Q: What does r²SCAN + a Boltzmann size-effect model give for C15 MgCu2 ((110) surface orientation, [1-10] transport direction, no grain boundaries, purely diffuse surface scattering) (remark: not checked against measurements; its bulk resistivity comes from a calculation that missed its lab check)?
A: The ρ_film (5 nm, 295 K) is 11.8 μΩ-cm, the ρ_film (10 nm, 295 K) is 8.31 μΩ-cm and the ρ_film (20 nm, 295 K) is 6.40 μΩ-cm.

Q: What does r²SCAN with spin–orbit coupling + a Boltzmann size-effect model give for Ta (Im-3m) (averaged over orientations, single crystal with fully diffuse surfaces)?
A: The ρ_film (5 nm, 295 K) is 18.7 μΩ-cm, the ρ_film (10 nm, 295 K) is 16.5 μΩ-cm, the ρ_film (20 nm, 295 K) is 15.4 μΩ-cm and the ρ_film (50 nm, 295 K) is 14.8 μΩ-cm.

Task: estimate the RPBE + a Boltzmann size-effect model result for V3B4 (No. 71) (orientation-averaged, single crystal, diffuse surface scattering (p = 0)) (remark: not checked against measurements; its bulk resistivity comes from a calculation that missed its lab check).
Answer: ρ_film (5 nm, 295 K) 19.7 μΩ-cm, ρ_film (10 nm, 295 K) 15.2 μΩ-cm, ρ_film (20 nm, 295 K) 12.9 μΩ-cm and ρ_film (50 nm, 295 K) 11.5 μΩ-cm

Task: estimate the r²SCAN with spin–orbit coupling + a Boltzmann size-effect model result for Ir2P (Fm-3m) (averaged over orientations, single crystal with fully diffuse surfaces) (remark: not checked against measurements; its bulk resistivity comes from a calculation that missed its lab check; the lattice has imaginary phonons at 295 K in one or more functionals).
Answer: ρ_film (5 nm, 295 K) 13.4 μΩ-cm, ρ_film (10 nm, 295 K) 9.42 μΩ-cm, ρ_film (20 nm, 295 K) 7.21 μΩ-cm and ρ_film (50 nm, 295 K) 5.81 μΩ-cm

Task: estimate the r²SCAN + a Boltzmann size-effect model result for Li2AgIn (No. 216) ((110)-oriented single crystal, current in the (110) plane at 90° to [1-10], completely diffuse boundary scattering at the surfaces) (remark: not checked against measurements; its bulk resistivity comes from a calculation that missed its lab check).
Answer: ρ_film (5 nm, 295 K) 15.9 μΩ-cm, ρ_film (10 nm, 295 K) 12.2 μΩ-cm and ρ_film (20 nm, 295 K) 10.1 μΩ-cm

Q: What does PBEsol + a Boltzmann size-effect model give for Ta3B2 (No. 127) (orientation-averaged, single crystal, diffuse surface scattering (p = 0)) (remark: not checked against measurements; its bulk resistivity comes from a calculation that missed its lab check)?
A: The ρ_film (5 nm, 295 K) is 22.8 μΩ-cm, the ρ_film (10 nm, 295 K) is 16.2 μΩ-cm, the ρ_film (20 nm, 295 K) is 12.6 μΩ-cm and the ρ_film (50 nm, 295 K) is 10.3 μΩ-cm.

Q: What does r²SCAN + a Boltzmann size-effect model give for Al2Y (No. 227) ((111)-oriented single crystal, current in the (111) plane at 90° to [10-1], completely diffuse boundary scattering at the surfaces) (remark: not checked against measurements; its bulk resistivity comes from a calculation that missed its lab check)?
A: The ρ_film (5 nm, 295 K) is 43.4 μΩ-cm, the ρ_film (10 nm, 295 K) is 36.2 μΩ-cm and the ρ_film (20 nm, 295 K) is 32.1 μΩ-cm.

Q: What does PBEsol + a Boltzmann size-effect model give for D022 Al3Hf (D0_22 structure, orientation-averaged, single crystal, diffuse surface scattering (p = 0)) (remark: not checked against measurements; its bulk resistivity comes from a calculation that missed its lab check)?
A: The ρ_film (5 nm, 295 K) is 23.5 μΩ-cm, the ρ_film (10 nm, 295 K) is 16.9 μΩ-cm, the ρ_film (20 nm, 295 K) is 13.3 μΩ-cm and the ρ_film (50 nm, 295 K) is 11.1 μΩ-cm.

Q: What does r²SCAN + a Boltzmann size-effect model give for h-Al2Ti ((010) surface on top, [100] current flow, single-crystal, purely diffuse surfaces, a the shorter of the a and b axes) (remark: not checked against measurements; its bulk resistivity comes from a calculation that missed its lab check)?
A: The ρ_film (5 nm, 295 K) is 28.6 μΩ-cm, the ρ_film (10 nm, 295 K) is 20.7 μΩ-cm and the ρ_film (20 nm, 295 K) is 16.3 μΩ-cm.

Q: What does r²SCAN + a Boltzmann size-effect model give for ScRuSi (Pnma) (averaged over orientations, single crystal with fully diffuse surfaces) (remark: not checked against measurements; its bulk resistivity comes from a calculation that missed its lab check)?
A: The ρ_film (5 nm, 295 K) is 97.9 μΩ-cm, the ρ_film (10 nm, 295 K) is 89.5 μΩ-cm, the ρ_film (20 nm, 295 K) is 85.6 μΩ-cm and the ρ_film (50 nm, 295 K) is 83.4 μΩ-cm.

Q: What does r²SCAN + a Boltzmann size-effect model give for orthorhombic PdSi ((111) surface orientation, [1-10] transport direction, no grain boundaries, purely diffuse surface scattering) (remark: not checked against measurements; its bulk resistivity comes from a calculation that missed its lab check)?
A: The ρ_film (5 nm, 295 K) is 26.0 μΩ-cm, the ρ_film (10 nm, 295 K) is 19.5 μΩ-cm and the ρ_film (20 nm, 295 K) is 16.2 μΩ-cm.

Task: estimate the r²SCAN + a Boltzmann size-effect model result for AuCu3-type ScPd3 ((110) surface orientation, [001] transport direction, no grain boundaries, purely diffuse surface scattering) (remark: not checked against measurements; its bulk resistivity comes from a calculation that missed its lab check).
Answer: ρ_film (5 nm, 295 K) 18.4 μΩ-cm, ρ_film (10 nm, 295 K) 14.9 μΩ-cm and ρ_film (20 nm, 295 K) 13.0 μΩ-cm

Task: estimate the r²SCAN + a Boltzmann size-effect model result for VIr3 (Pm-3m) ((001) top surface, current along [100], single crystal with fully diffuse surfaces) (remark: not checked against measurements; its bulk resistivity comes from a calculation that missed its lab check).
Answer: ρ_film (5 nm, 295 K) 22.4 μΩ-cm, ρ_film (10 nm, 295 K) 16.7 μΩ-cm and ρ_film (20 nm, 295 K) 13.6 μΩ-cm

Task: estimate the r²SCAN with spin–orbit coupling + a Boltzmann size-effect model result for LiPtGa2 (No. 225) (orientation-averaged, single crystal, diffuse surface scattering (p = 0)) (remark: not checked against measurements; its bulk resistivity comes from a calculation that missed its lab check).
Answer: ρ_film (5 nm, 295 K) 23.7 μΩ-cm, ρ_film (10 nm, 295 K) 18.0 μΩ-cm, ρ_film (20 nm, 295 K) 15.0 μΩ-cm and ρ_film (50 nm, 295 K) 13.3 μΩ-cm

Task: estimate the r²SCAN + a Boltzmann size-effect model result for LaPt (No. 63) ((111) surface orientation, [1-10] transport direction, no grain boundaries, purely diffuse surface scattering) (remark: not checked against measurements; its bulk resistivity comes from a calculation that missed its lab check).
Answer: ρ_film (5 nm, 295 K) 41.2 μΩ-cm, ρ_film (10 nm, 295 K) 32.6 μΩ-cm and ρ_film (20 nm, 295 K) 28.2 μΩ-cm

Q: What does RPBE + a Boltzmann size-effect model give for CsCl-type LiAg (orientation-averaged, single crystal, diffuse surface scattering (p = 0)) (remark: not checked against measurements; its bulk resistivity comes from a calculation that missed its lab check)?
A: The ρ_film (5 nm, 295 K) is 17.5 μΩ-cm, the ρ_film (10 nm, 295 K) is 12.6 μΩ-cm, the ρ_film (20 nm, 295 K) is 9.97 μΩ-cm and the ρ_film (50 nm, 295 K) is 8.32 μΩ-cm.